- IrO$_2$ (iridium dioxide) (space group P4$_2$/mnm), He bound to the Ir vacancy: r²SCAN (remark: not checked against measurements) log10 of the vacancy concentration per host atom required to trap 50% of the He at 100 °C -14.3, log10 of the vacancy concentration per host atom required to trap 50% of the He at 400 °C -8.0, log10 of the vacancy concentration per host atom required to trap 50% of the He at 800 °C -5.1